Simulation summary

When ScBiFe2O6 (space group R3) (no spin) is calculated with LDA, the a-axis lattice constant is 5.211 Å, the c lattice constant is 12.68 Å, the ρ is 7.714 g/cm^3 and the mean nearest-neighbour (NN) spacing is 1.948 Å.
When monoclinic Ge₂HfN₈Si₃ (space group C2) (-1% biaxial strain parallel to (001)) is calculated with HSE06@PBE, the calculated E_gap is 3.34 eV.
We ran PBE on a two-dimensional (2D) nanosheet of HfS₃SeSn (uniaxial strain of +0.8% in the sheet plane, transverse to the shortest primitive vector) and found that its in-plane strain perpendicular to the loading direction is -0.132 %.
We ran PBE on trigonal AsHgNSn (space group P3m1) and found that its lowest optical phonon frequency at Γ (imaginary shown as negative) is 35.98 cm^-1.
When monoclinic C₃HfN₃Ti₅ (space group Pm) (applied [001]–[010] shear of +4.5%) is calculated with WC, the DOS within ~0.4 eV of E_F is 0.309 states/eV per atom, the total energy per atom referenced to zero strain is 13.31 meV per atom and the shear component of the stress tensor is 9.451 GPa.
When trigonal Si₂SrZn₂ (space group P-3m1) is calculated with PBE, the ρ is 4.091 g/cm^3, the mean nearest-neighbour (NN) spacing is 2.630 Å, the a-axis lattice constant is 4.250 Å, the c lattice constant is 7.123 Å and the mean Zn-site bond distance (CN = 4) is 2.495 Å.
When rhombohedral MoSeTe (space group R3m) (-1% biaxial strain parallel to (0001)) is calculated with PBE+D3(BJ), the total energy per atom referenced to zero strain is 2.718 meV per atom and the half-trace of the in-plane stress tensor (compression negative) is -1.883 GPa.
When hexagonal MoN₄Nb₃ (space group P-6m2) is calculated with PBE, the ΔE_f is -0.95 eV/atom.